First-principles data

Crystal; Symmetry; System; Theory; Remark; Result
amorphous InGaZnO4 (cooled at 3 K/ps); -; "Ga atom (with a share of the trapped electrons; neighbours O at 1.85, 1.91 and 1.95 Å; nearest metal Ga at 2.37 Å; 1.92 Å from the defect) at an O vacancy (charge 0; the missing O was bonded to 3 Ga; nearest metals Ga at 1.7 Å, Ga at 1.9 Å, Ga at 2.4 Å, Ga at 2.8 Å and Zn at 3.3 Å)"; r²SCAN; "not checked against measurements; a learned potential made the glass; with the core hole its sign may differ"; "ΔEB(Ga 1s, initial state) with respect to the pristine-film Ga average 0.21 eV; Ga 1s binding energy shift without final-state effects, relative to the same atom in the absence of the defect -0.11 eV"
gas-phase IrH2Cl2 fragmenting into IrHCl2 and atomic hydrogen; -; -; ωB97M-V//ωB97X-D3(BJ); not checked against measurements; bond dissociation energy at 0 K 2.71 eV
HfF4 (100) surface; -; reaction Hf* + F* + iPrOH(g) → Hf(OiPr)* + HF(g) at a top Hf atom (originally bonded to 6 F), 1.52 nm² cell; r2SCAN+rVV10; not checked against measurements; reaction energy of the ligand uptake step -0.17 eV
Si-N bond breaking in silicon nitride (modeled by the cluster Si(NH2)3-NHSiH3) by an aqueous HF/HOAc etchant; -; 3 further explicit waters, etchant at 1 mol/L, its parts already together, associative path; ωB97M-V/SMD//B3LYP-D4; this method missed its lab check; "Gibbs free energy of association of the separated reactants into the reactant complex at 25 °C -13.1 kJ mol⁻¹; G(TS1) − G(separated reactants) for Si–F formation at 25 °C -1.7 kJ mol⁻¹; relative Gibbs energy of intermediate 1 (adduct, 25 °C, separated reactants = 0) -57.1 kJ mol⁻¹; Gibbs free energy of the second transition state (H transfer) relative to the separated reactants at 25 °C -38.6 kJ mol⁻¹; Gibbs free energy change from the separated reactants to the second intermediate, an adduct, at 25 °C -48.6 kJ mol⁻¹; Gibbs free energy of TS3 (Si-N bond cleavage) relative to the separated reactants at 25 °C -27.2 kJ mol⁻¹"
the second intermediate in the aqueous cleavage of the Si-N bond of Si(OH)3-N(SiH3)2 (a cluster model of silicon nitride) by HO2⁻ (keeping its O-O bond); -; "3 further explicit waters, etchant at 1 mol/L, associative path; at this point: adduct"; ωB97M-V/SMD//B3LYP-D4; -; "Si-N Wiberg bond order (bond to the leaving group) 0.39; q_IAO(central Si) 1.83 e; IAO-derived partial atomic charge on the N being displaced -1.14 e"
an interstitial O2 molecule in amorphous In-Ga-Zn oxide (In:Ga:Zn = 5:1:3); -; charge -2, as a peroxide ion, with O bonded to In at 2.14 Å, In at 2.15 Å, and O bonded to Zn at 1.97 Å, In at 2.27 Å, In at 2.38 Å; r²SCAN; a learned potential made the glass; "interatomic distance in the O–O bond 1.502 Å; ω_max of the defect (harmonic, host fixed) 871 cm^-1; mean QTAIM charge of those O atoms -0.73 e"
the second transition state in the aqueous cleavage of the Ti-O bond of Ti(OH)2F-OTi(OH)3 (a cluster model of TiO2) by HF with H3O⁺; -; "3 further explicit waters, etchant at 1 mol/L, its parts already together, a path on which the metal first binds the new group; at this point: H transfer"; ωB97M-V/SMD//B3LYP-D4; -; "Ti-O Wiberg bond order (bond to the leaving group) 0.53; q_IAO(central Ti) 1.58 e; IAO-derived partial atomic charge on the O being displaced -0.78 e"
aqueous half-reaction [Ti(OH)4(H2O)2] + e⁻ ⇌ [Ti(OH)4(H2O)]⁻ + H2O; -; -; PBE0-D3(BJ)/SMD//B3LYP-D4 with no outer waters and a literature proton hydration energy; "the same calculation in ωB97M-V/SMD missed its lab check; the method's mean absolute error on like measurements is 0.38 V"; standard redox potential (vs. SHE) -1.14 V
am-Ga2O3; -; O atom (bonded to 3 Ga at 1.84 to 1.91 Å), defect-free, quenched sample 3; HSE06 on r2SCAN geometries; "such values missed their lab check; a learned potential made the glass"; ¹⁷O quadrupole coupling constant (C_Q) 6.73 MHz
a-In-Ga-Zn-O (In:Ga:Zn = 1:3:6) containing an H_i defect; -; mean over 6 sites with 1 In + 2 Zn around the hydroxyl's O, Fermi level at the conduction band minimum, against ½H2; HSE; "a learned potential made the glass; not checked against measurements"; energy of formation for charge state +1 -0.49 eV
Al2O3(0001) (α phase, clean surface); -; ordered monolayer of the alcohol C12H26O (R-OH → RO* + H*, R = dodecyl, H* on a surface anion), 5.11 molecules per nm², 1 per cell; rev-vdW-DF2; not checked against measurements; "energy change per molecule on reaction of the gas with the uncoated surface (negative if energy is released) -2.52 eV; areal reaction energy ΔE/A (uncoated surface and gas as reference, ΔE < 0 favorable) -12.9 eV/nm²"
trigonal lithium niobate; -; substitutional Ru impurity at the Nb site; HSE; "less sure for a partly filled d or f shell; the host's gap is unsure"; "(0/−) acceptor level above the valence band 2.93 eV; (0/−) acceptor level below the conduction band 2.30 eV; (−/2−) double acceptor level above the valence band 3.41 eV; (−/2−) double acceptor level below the conduction band 1.82 eV; (2−/3−) triple acceptor level above the valence band 4.06 eV; (2−/3−) triple acceptor level below the conduction band 1.17 eV"
HCl on the fully Si–CH3 terminated Si(111) surface; -; coverage 0.87 per nm², intact; CCSD(T)-corrected RPA+rSE//r2SCAN+rVV10; not checked against measurements; adsorption energy (negative if bound) -0.12 eV
amorphous SiO2 with 4.1 OH per nm², carrying the product of O-H* + Ru(C6H6)(chd) → O-Ru(C6H6)(chd·H)*; -; reaction Ru(C6H6)(chd·H)* + H2 → RuH(C6H6)(chd·H)* + H* (with that H on an atom that held the fragment, and then RuC12H16 leaves to the gas), 1.45 nm² cell, gas at 10 Pa; transition-state theory on optB88-vdW//r2SCAN+rVV10; "not checked against measurements; one patch of a glass that a learned potential made; the precursor's own reaction is doubtful; the reference surface relaxed to a lower form; the slab has a lower form; with estimated vibrations"; "EA (Arrhenius) for volatile product desorption at 250 °C 1.51 eV; 250 °C desorption rate constant of the gaseous product, as log10(k/s⁻¹) 4.6"
t-phase Hf0.5Zr0.5O2 (space group P42/nmc) with 12.5 cation% Ce; -; clamped to the polar phase's (001) plane at 0% biaxial strain, in its own lowest orientation, one quasi-random Hf14Zr14Ce4O64 cell; r2SCAN+rVV10; -; "effective coordination number of cerium 7.4; average bond length of Ce 2.295 Å; effective coordination number of hafnium 6.3; average bond length of Hf 2.134 Å; effective coordination number of zirconium 6.5; average bond length of Zr 2.156 Å"
the reaction SiBrCH3* → CH3* + SiBr* on Si-terminated TiSi(210) (axes b < c < a); -; -; rev-vdW-DF2; this method missed its lab check; barrier height from the adsorbed reactant to the transition state 1.22 eV
H2PO4⁻ attack on a Si(OH)3-OSi(OH)3 cluster representing SiO2 with Si–O bond rupture in aqueous medium; -; 3 further explicit waters, etchant at 1 mol/L, associative path; r2SCAN-D4/SMD//B3LYP-D4; this method missed its lab check; "Gibbs free energy of association of the separated reactants into the reactant complex at 25 °C -20.6 kJ mol⁻¹; G(TS1) − G(separated reactants) for Si–O formation at 25 °C 36.4 kJ mol⁻¹; free energy of the adduct intermediate relative to the isolated reactants at 25 °C 27.1 kJ mol⁻¹; ΔG‡ of the second TS (Si–O scission with H transfer, 25 °C) measured from the separated reactants 44.0 kJ mol⁻¹; free energy of the product complex with respect to the isolated reactants at 25 °C -14.3 kJ mol⁻¹"
gaseous TeCl3; -; name: tellurium trichloride; binary-encounter-Bethe (BEB) theory on Hartree-Fock orbitals with an ωB97M-V threshold; not checked against measurements; "maximum total electron-impact ionization cross section 13.6 Å²; electron energy at which the ionization cross section peaks 67 eV"
[Ge(HO2)2(OH)4]²⁻(aq); -; "octahedral, singlet, ligand bound by 2 O, protonated at O ×2; ligand, in any protonation state: peroxide"; ωB97M-V/SMD//B3LYP-D4 with no outer waters; -; "Ge IAO atomic charge 1.63 e; average IAO charge per HO2 ligand -0.71 e; average IAO charge per hydroxide ligand -0.55 e; charge of the most positive hydrogen atom in the intrinsic atomic orbital basis 0.382 e"
HfO2/SiO2 gate stack on Si(001); -; "Si atom (bonded to 3 Si at 2.32 to 2.34 Å and 1 As at 2.38 Å; bonded to the added As; 2.0 Å into the Si from the Si/SiO2 interface at the channel's upper face) at a Si dangling bond (backed by two Si and one O) with As in place of the Si (charge 0; 0.5 Å into the Si from the Si/SiO2 interface at the channel's upper face) in a stack"; HSE; one small model of the interface; q_Si (IAO, ground state) -0.06 e
disilicon dinitride oxide; #36; substitutional P impurity at the Si site, charge -2, spin 1/2, about C1 symmetry, nucleus: Si with 3 N at 1.63 to 1.78 Å and 1 O at 1.66 Å, 3.94 Å from the atom with the most spin; DD-PBE0 on HSE06 geometries; "this charge is never the stable one; the isotropic part lacks core polarization"; "isotropic hyperfine constant a(²⁹Si) -5.52 MHz; axial component b of the ²⁹Si hyperfine tensor (A∥ = a + 2b) -1.36 MHz"
vacuum-separated ZrO2 (010) slab containing 6 cation planes and constructed from the antipolar orthorhombic structure (space group Pbca); -; indexed on a 10.1 × 5.3 × 5.1 Å cell, with 2 H2O taken up on each face per 51 Å² cell; r2SCAN on r2SCAN+rVV10 geometries; not checked against measurements; "E_form from bulk monoclinic P21/c and free molecular H2O at 0 K 147.3 meV per cation; energy of the parent bulk crystal relative to the bulk monoclinic (P21/c) phase 39.8 meV per cation"
Si(CH3)2 adsorbed on Al-terminated θ-CuAl2(001); -; -; r2SCAN+rVV10//rev-vdW-DF2; the same calculation in rev-vdW-DF2 missed its lab check; formation energy w.r.t. CH4(g) + SiH4(g) + H2(g) 0.02 eV
clean C54-TiSi2(001); -; "Si atom (in SiH3; bonded to 3 H, and to Si and Ti of the surface) of reacted Si2H6 (split into 2 × SiH3 (on Si and Ti)), coverage 0.64 per nm²"; r2SCAN ΔSCF on r2SCAN+rVV10 geometries; "its lab check passed, but had no case like this; the thin slab distorts; the surface is metastable, as it has a lower form; other products may be lower"; "Si 2p3/2 binding energy (referenced to the Fermi level, calibrated to one measured line) 100.06 eV; ΔEB(Si 2p3/2) relative to the substrate line 1.08 eV; initial-state contribution to the Si 2p3/2 core-level shift relative to the substrate peak 0.48 eV; Si 2p3/2 core-level shift from the substrate line (final-state part only) 0.60 eV"
gaseous Sb(NMe2)2⁺; -; singlet, cation of: bis(dimethylamido)antimony; ωB97X-D3(BJ); -; "Hirshfeld charge q(Sb) 0.70 e; sum of Hirshfeld atomic charges within each NMe2 ligand 0.15 e"
step BF* + H* → HF* + B* on the (111) facet of Rh; -; -; r2SCAN+rVV10//rev-vdW-DF2; "the same calculation in rev-vdW-DF2 missed its lab check; the slab's lower magnetic state isn't used"; ΔE‡ from the separately adsorbed reactants 2.57 eV
monoclinic hafnium oxide; #14; substitutional Cd impurity at the Hf site, net spin 1 μB at charge +1 and 0 μB at charge 0; HSE; "the same atoms are lower as another defect; such energies were too low in their lab check"; vertical optical emission energy, conduction band to defect, charge +1 before capture 3.81 eV
amorphous InZnO_x (In/Zn = 1/1); -; "O atom (bonded to 3 In and 1 Zn; 3.66 Å from the defect) at interstitial H (charge -1; as a hydroxyl; nearest metals Zn at 2.0 Å, In at 2.4 Å, In at 2.7 Å, In at 2.7 Å and In at 3.0 Å)"; LAK on r2SCAN geometries; "such values missed their lab check; a learned potential made the glass; metals trap two of the electrons, and in HSE06 such forms are almost never as stable as charge +1"; ¹⁷O quadrupole coupling constant (C_Q) 2.18 MHz
amorphous mixed oxide of indium, gallium and zinc in the atomic proportions 2:1:3; -; "In atom (bonded to 5 O; 3.90 Å from the defect) at an O vacancy holding one H (charge +1; as H on metal; the missing O was bonded to 1 In, 2 Ga and 1 Zn; nearest metals Ga at 1.8 Å, Zn at 2.0 Å, Ga at 2.3 Å, In at 2.6 Å and In at 3.3 Å)"; r²SCAN; "not checked against measurements; a learned potential made the glass; without the cell's charged background, about 0.2 eV higher per unit of positive charge; with the core hole its sign may differ"; "ΔEB(In 1s, initial state) with respect to the pristine-film In average 0.27 eV; In 1s binding energy shift without final-state effects, relative to the same atom in the absence of the defect -0.04 eV"
amorphous mixed oxide of indium, gallium and zinc in the atomic proportions 1:1:2; -; O atom (bonded to 3 In and 1 Ga at 1.91 to 2.41 Å), defect-free, quenched sample 5; LAK on r2SCAN geometries; "such values missed their lab check; a learned potential made the glass"; ¹⁷O quadrupole coupling constant (C_Q) 1.52 MHz
the gas-phase reaction Ti(vinyl)(OMe)3 → TiH(OMe)3 + C2H2; -; -; ωB97M(2)//PBE0-D3(BJ); not checked against measurements; reaction enthalpy ΔHr at T = 298 K 172.0 kJ mol⁻¹
4H-silicon carbide; -; substitutional Cu impurity at the Si site, on the hexagonal site of Si, net spin 2 μB at charge +1 and 3 μB at charge 0; HISS + one-dimensional multiphonon theory with HSE06 coupling; "the spin is unsure; such values missed their lab check badly, and real capture can be far faster"; σp(T = 300 K) for direct multiphonon capture of a hole at a defect of charge 0 2.1e-14 cm²